{"formula": "CaGeO₂(OH)₂", "sg": "Cc, monoclinic", "xc": "r²SCAN", "calculated band gap [eV]": 4.66}
{"formula": "C₁₆H₁₇BrClNO₂", "sg": "P1̄, triclinic", "xc": "r²SCAN+rVV10", "calculated band gap [eV]": 4.29}